Crystal, Space group, Functional, Energy of formation [eV per atom]
Ag5BiF8, C2/m, PET-MAD-S 1.6 (machine-learned potential), -1.52
cesium scandium lutetium sulfide (Cs2ScLuS4), "P-3m1, No. 164", r2SCAN+D3(BJ)-ATM, -2.12